Task: estimate the r²SCAN result for WC-type RuB.
Answer: electronic density of states near the Fermi level (within about 0.4 eV) 0.284 states/eV per atom

Task: estimate the WC result for YPt2B2C (I4/mmm).
Answer: electronic density of states near the Fermi level (within about 0.4 eV) 0.328 states/eV per atom

Q: What does TASK give for HfWS4 (Cmm2, #35)?
A: The electronic density of states near the Fermi level (within about 0.4 eV) is 0.433 states/eV per atom.

Task: estimate the HSE06 result for Bi2SnGaAl (P4/nmm, #129) ((1+1) SL).
Answer: electronic density of states near the Fermi level (within about 0.4 eV) 0.439 states/eV per atom

Task: estimate the MS2 result for zeta-Fe2N-type W2C.
Answer: electronic density of states near the Fermi level (within about 0.4 eV) 0.478 states/eV per atom

Task: estimate the SCAN result for AuNi2YLa (Amm2, #38) ((1+1) SL).
Answer: electronic density of states near the Fermi level (within about 0.4 eV) 0.723 states/eV per atom

Task: estimate the rVV10 result for WMoZr2Se8 (Pm, #6) ((1+1) SL).
Answer: electronic density of states near the Fermi level (within about 0.4 eV) 0.601 states/eV per atom

Q: What does LDA give for V3Hf (P4/nmm, #129)?
A: The electronic density of states near the Fermi level (within about 0.4 eV) is 1.563 states/eV per atom.